First-principles data

Within HSE06 hybrid DFT, Cr incorporated on the Ga sublattice in wurtzite GaN (charge 0, spin 3/2, about C1 symmetry, nucleus: Ga with 4 N at 1.92 to 1.95 Å, 3.23 Å from the atom with the most spin) (remark: the isotropic part lacks core polarization) is found to have a gallium-69 contact hyperfine constant of 24.8 MHz and a ⁶⁹Ga anisotropic hyperfine parameter b (A∥ = a + 2b) of 1.27 MHz. The complex formed by Li incorporated on the Zn sublattice and Si incorporated on the Ga sublattice in monoclinic InGaZnO4 (P2/m) (Ga and Zn ordered in rows, charge +1, spin 1/2, about C1 symmetry, nucleus: Ga with 4 O at 1.84 to 1.87 Å, 2.66 Å from the atom with the most spin) was studied in DD-PBE0 on HSE06 geometries (remark: the isotropic part lacks core polarization), where its gallium-69 contact hyperfine constant equals -31.3 MHz and its ⁶⁹Ga anisotropic hyperfine parameter b (A∥ = a + 2b) equals -0.23 MHz.